Calculated properties

We ran RPBE//r²SCAN+rVV10 on the reaction N-H* + ZrCl4 → N-ZrCl3* + HCl (first ligand exchange) on Si(100)-2×1 saturated with coadsorbed NH2 and H (one pair per dimer, all NH2 on one side of the row) (1.18 nm² cell) (remark: not checked against measurements) and found that its E(pre-reaction complex) − E(surface) − E(gas-phase reactant) is -0.25 eV, its final-state energy with the by-product desorbed, referenced to the isolated reactants is 0.70 eV, its ΔE from infinitely separated reactants to infinitely separated products for the best of the sites tested is 0.95 eV, its energy of reaction with all products still adsorbed, relative to the isolated reactants is 0.51 eV and its E_des of the gas-phase product is 0.18 eV.
We ran ωB97M-V//r²SCAN+rVV10 on the reaction O-H* + SiMe3(NC4H8) → O-SiMe2(NC4H8)* + CH4 (first ligand exchange) on α-cristobalite SiO2(101) with 4.9 Q3 silanols (single Si-OH) per nm² (1.63 nm² cell) (remark: not checked against measurements) and found that its adsorption energy before reaction, E(adsorbed) − E(separated) is -1.01 eV, its energy change on going from the separated reactants to the separated products is -1.88 eV, its E_rxn at the most stable site found (separated products vs. separated reactants) is -2.09 eV, its E(adsorbed products) − E(separated reactants), before desorption is -2.06 eV and its desorption energy of the gas-phase product is 0.18 eV.
When the reaction SiH3Cl(g) → SiH2Cl* + H* (dissociative adsorption) at neighbouring atoms of two dimers in one row (bare Ge and bare Ge) on clean Si(001)-2x1 (2.36 nm² cell) is calculated with r²SCAN+rVV10 (remark: not checked against measurements), the adsorption energy before reaction, E(adsorbed) − E(separated) is -0.38 eV.
When the reaction SiH2Cl2(g) → SiH2Cl* + Cl* (dissociative adsorption) at the two atoms of one dimer (bare Ge and bare Ge) on otherwise H-covered Ge(001)-2×1 (2.56 nm² cell) is calculated with RPBE//r²SCAN+rVV10 (remark: not checked against measurements), the adsorption energy before reaction, E(adsorbed) − E(separated) is 0.22 eV and the reaction energy ΔE, separated reactants → product is -0.76 eV.
When the ligand transfer O* + Hacnac → O-H* + acnac* (acnac = 4-iminopent-2-en-2-olate), which hands acnac to a top Hf atom (originally bonded to 5 O) on bare amorphous HfO2 surface (1.19 nm² cell) is calculated with RPBE//r²SCAN+rVV10 (remark: not checked against measurements; one patch of a glass that a learned potential made), the E_ads of the reactant prior to reaction (more negative = stronger binding) is -0.89 eV, the ΔE_rxn (separated reactants → product) is -0.75 eV and the reaction energy (from the separated reactants to the product, in the surface's lowest form found) is -1.23 eV.